formula  case  functional  remark  total spin population on the Hf atoms [electrons]  total spin population on the La atoms [electrons]  total spin population on the O atoms [electrons]
m-HfO2  La_Hf–La_Hf, charge -1, spin 1/2, about C1 symmetry  hybrid DFT (HSE06)  this charge is never the stable one  -0.03  0.01  1.02